DFT results

amorphous Ge30S49Te21 was studied in r2SCAN+rVV10 (remark: a learned potential made the glass), where its density equals 3.560 g/cm³, its Young's modulus equals 17.2 GPa, its mean coordination equals 2.62, its mean bond length equals 2.349 Å and its formation energy equals -0.190 eV/atom.
Within r2SCAN+rVV10, Zn₀.₇₁Si₀.₁₉Sn₀.₁O₁.₂₉ glass (remark: a learned potential made the glass) is found to have a density of 4.988 g/cm³, a Young's modulus of 91.8 GPa, a mean coordination of the cations of 4.34, a mean bond length of 1.934 Å and a formation energy of -1.94 eV/atom.